DFT results

crystal; space group; system; theory; volume [Å³/atom]
Sr2Ag2AsPO8; Amm2; -; r2SCAN; 15
La3Y3InGa2Ge3; C2; biaxially strained by +1.5% in the (001) plane; PBEsol; 26